When Gd3Al2 (phase not stated) is measured, the saturation moment per atom is 4.29 μB (polycrystal). At the DFT (r2SCAN) level, Gd3Al2 in No. 136 shows a magnetisation of 2.17 T and a spin polarisation at Fermi level of 29 %. At the DFT (r2SCAN) level, La4Co in No. 141 shows a magnetic moment of 0.00 μB per atom. According to DFT (r2SCAN), HfPd6In in P4/mmm has a nearest neighbours (Hf–Pd) of 2.79 Å, a nearest neighbours (Pd–Pd) of 2.79 Å and a nearest neighbours (Pd–In) of 2.82 Å. At the r2SCAN+rVV10 level, AgCd2GaTe4 in No. 121 shows an elastic constant (C11) of 58.3 GPa, an elastic constant (C12) of 38.7 GPa, an elastic constant (C13) of 39.6 GPa, an elastic constant (C33) of 56.5 GPa, an elastic constant (C44) of 21.1 GPa and an elastic constant (C66) of 21.3 GPa.